Calculated properties

Formula; Space group; System; Functional; Remark; Result
reaction Ti(N(CH3)2)2CpN* → Ti(N(CH3)2)2(Cp)* + N* on N/Ti-terminated TiN(100); -; -; rev-vdW-DF2; "a much lower path may exist; DFT didn't follow the whole path"; "breaking Ti-N bond distance at the TS 3.13 angstrom; abs(ν_imag) at the TS, rigid slab 115 cm^-1; net Bader charge of the adsorbate at the transition state -0.93 e; ZPE correction to Ea,fwd 0.04 eV"
wurtzite AlN alloyed with Zn and Ti at 16.7% and 16.7% of the cation sites, respectively; -; (0001) epitaxial film, +3% biaxial strain, alloy modeled by one Al32Zn8Ti8N48 SQS; GGA-PBEsol; the same calculation in r2SCAN+rVV10 missed its lab check; electromechanical coupling coefficient k_t² 23.8 %
polar orthorhombic (Pca21) Hf0.5Zr0.5O2 with Y on 12.5% of the cation sites and W on 6.25% of the cation sites; -; zero stress, one Hf13Zr13Y4W2O64 special quasirandom structure (SQS); r2SCAN+rVV10; -; "volumetric mass density 7.990 g/cm3; ω_eff of the polar phonons 294 cm^-1"
gas-phase ion-pair formation e⁻ + SiMe3(iBu) → SiMe2(iBu)⁺ + CH3⁻ + e⁻; -; -; PBE0-D3(BJ)//ωB97X-D3(BJ); not checked against measurements; reaction threshold energy from thermochemistry at 0 K 9.78 eV
gaseous Ga(C5Me5)Me2⁺; -; doublet, rearranged, cation of: dimethyl(pentamethylcyclopentadienyl)gallium; ωB97X-D3(BJ); -; distance between the closest pair of gallium and carbon atoms 1.942 angstrom
SiSiSi adsorbed on Ru(10-15); -; -; rev-vdW-DF2; "an adsorbate's atoms are at most weakly bonded to each other; some starts fell apart, so it may be short-lived"; "minimum bond length from adsorbed-species silicon to surface ruthenium 2.40 angstrom; Si-Si bond length of the adsorbed species 2.82 angstrom"
dissociation of adsorbed SiH3Cl into adsorbed SiH2Cl and adsorbed H on the Si-terminated (021) surface of C49-TiSi2 (indexed with a < c < b); -; -; harmonic transition-state theory on rev-vdW-DF2; "this method missed its lab check on barriers; the saddle has no imaginary mode on a rigid slab"; "log10 of the forward rate coefficient in s⁻¹ at 200 °C 11.4; log10 of the forward rate coefficient in s⁻¹ at 300 °C 11.5; log10 of the forward rate coefficient in s⁻¹ at 400 °C 11.7; log10(k_rev/s⁻¹) at 300 °C, per site at unit coverages 3.2; log10 of the reactive sticking coefficient at 300 °C -1.2"
gas-phase reaction B(NMe2)2(OH) → B(NMe2)(OH) + NMe2; -; -; a collision-limit estimate on PBE0-D3(BJ); not checked against measurements; "log10 of the upper limit to the high-pressure-limit rate constant (s⁻¹) at 200 °C -28.2; log10 of the upper limit to the high-pressure-limit rate constant (s⁻¹) at 300 °C -19.8; log10 of the upper limit to the high-pressure-limit rate constant (s⁻¹) at 400 °C -13.9"
Ga2O3 with an amorphous structure; -; O atom (neighbours Ga at 1.82 Å (which has 4 O), Ga at 1.84 Å (5 O), Ga at 1.85 Å (4 O)), pristine structure from quench run 1; r2SCAN ΔSCF; "not checked against measurements; a learned potential made the glass"; O 1s XPS binding energy shift vs. the mean over O atoms in the defect-free film 0.48 eV
MeSH adsorbed on bare monoclinic WO3(001); -; intact molecule, surface coverage 0.92 nm^-2; r2SCAN+rVV10; -; "min. d(S–W), adsorbate S to surface W 2.80 angstrom; largest change in S–C bond distance upon adsorption -0.003 angstrom; largest change in S–H bond distance upon adsorption 0.003 angstrom; largest change in C–H bond distance upon adsorption -0.001 angstrom"
C at the coincidence-lattice interface between Ir(111) and Si-terminated 3C-SiC(111); -; one solute atom per 0.77 nm², with SiC strained 1.9% and 1.9% to fit a 4:3 surface-cell match at 30° rotation; GGA-PBEsol; "the same calculation in r2SCAN missed its lab check; an idealized interface, with no sites tried inside the SiC; the conductor would break within itself first; includes a transfer of charge that parted faces wouldn't have"; solute-induced change in the work of separation per solute atom in the Rice-Wang model, solute on the SiC side after fracture (negative = embrittling) -1.46 eV
an isolated pair of neutral Be and Cl atoms; -; lowest electronic state found; scalar-relativistic r2SCAN; -; "HOMO level at 0.7 Å separation -2.85 eV; HOMO level at 0.8 Å separation -3.73 eV; HOMO level at 0.9 Å separation -4.33 eV; HOMO level at 1 Å separation -4.47 eV; HOMO level at 1.1 Å separation -4.52 eV; HOMO level at 1.2 Å separation -4.59 eV"
free pair of neutral technetium and platinum atoms; -; ΔE = E_pair − ΣE_atom, lowest electronic state identified; scalar-relativistic LDA; not checked against measurements; "interaction energy at a separation of 0.9 Å 404.5 eV; interaction energy at a separation of 1 Å 242.5 eV"
hydroxylated (-111) surface of monoclinic HfO2 with 2.3 terminal and 2.3 bridging OH groups per nm²; -; "Mo atom (in C5MoO5; bonded to 5 C, and to O of the surface) of the adsorbed product of the step Mo(CO)6 → Mo(CO)5* + CO, surface coverage 0.76 nm⁻²"; r2SCAN ΔSCF on r2SCAN+rVV10 geometries; "its lab check passed, but had no case like this; its calibration, in a metal, may not carry over; the product may have lower forms; less sure for a transition metal in a compound"; Mo 3d5/2 BE (vs. E_vac of the adsorbate-free surface, one-point calibration to experiment) 233.56 eV
oxygen vacancy occupied by two hydrogen atoms in low-density amorphous InGaZnO4 (5.53 g/cm³); -; at EF = E_CBM, against ½O2 and ½H2; DD-PBE0; "a learned potential made the glass; not checked against measurements"; "formation energy standard deviation among defect sites, charge +2 0.42 eV; formation energy standard deviation among defect sites, charge 0 0.44 eV"
gas-phase DI process e⁻ + InH2(NH2) → 2e⁻ + InH2⁺ + NH2; -; -; B2GP-PLYP-D3(BJ)//ωB97X-D3(BJ); not checked against measurements; reaction threshold energy from thermochemistry at 0 K 9.92 eV
monoclinic ZrO2; P21/c; vacancy of Zr, charge -1, spin 1/2, about C1 symmetry, nucleus: O with 2 Zr at 1.92 to 1.97 Å, 2.57 Å from the atom with the most spin; HSE; the state is in doubt; Np↑ − Np↓ in the atom's PAW sphere 0.015 electrons
ordered Hf0.5Zr0.5O2; P21; Ti_Zr defect, ordered alloy; r2SCAN with HSE06 band edges; "the carriers may be the host's own; a charge may not be stable; this method missed its lab check"; most positive thermodynamically stable charge state 2 e
hydroxylated bixbyite Y2O3(111), with 3.1 bridging OH per nm², after replacing 2.1 OH per nm² by Cl; -; reaction OH(surface) + HCl(g) → Cl(surface) + H2O(g), in-plane supercell area: 1.94 nm2; r2SCAN+rVV10; not checked against measurements; "avg. reaction energy, zero to current coverage -0.93 eV; coverage-averaged reaction energy, 1.0 nm⁻² → this coverage -0.77 eV"
N dangling bond (backed by two Si) with S in place of the N near the interface of SiO2 on Si3N4; -; in the amorphous Si3N4, 6.0 Å away from interface 2; HSE; "one site in one model; not checked against measurements"; passivation reaction energy (negative if exothermic) exchanging atoms with orthorhombic S8 and N2 molecules (Fermi level at mid-gap of amorphous Si3N4) -0.04 eV
Ni(CO)(a) → Ni(a) + CO(a) on the NiSi2(111) surface terminated by Si; -; -; harmonic transition-state theory on optB88-vdW//rev-vdW-DF2; "the same calculation in rev-vdW-DF2 missed its lab check on barriers; no saddle was found on the path"; "log10 of the forward rate coefficient in s⁻¹ at 200 °C -0.6; log10 of the forward rate coefficient in s⁻¹ at 300 °C 1.9; log10 of the forward rate coefficient in s⁻¹ at 400 °C 3.6; log10(k_rev/s⁻¹) at 300 °C, per site at unit coverages 12.6"
4H-SiC; -; Pt_i defect; r²SCAN; -; "nearest-neighbour Pt–C distance, charge state +2 1.83 angstrom; nearest-neighbour Pt–C distance, charge state +1 1.91 angstrom; nearest-neighbour Pt–C distance, charge state 0 2.00 angstrom"
the gas-phase dissociative electron attachment e⁻ + Sb(OMe) → Sb⁻ + OCH3; -; -; B2GP-PLYP-D3(BJ)//ωB97X-D3(BJ); not checked against measurements; reaction threshold energy from thermochemistry at 0 K 1.55 eV
amorphous indium gallium zinc oxide with an atomic ratio of In:Ga:Zn = 4:1:1; -; O atom (bonded to 2 In and 1 Ga at 1.86 to 2.12 Å), pristine structure from quench run 1; HSE06 on r2SCAN geometries; "such values missed their lab check; a learned potential made the glass"; C_Q (e²qQ/h) of ¹⁷O 5.18 MHz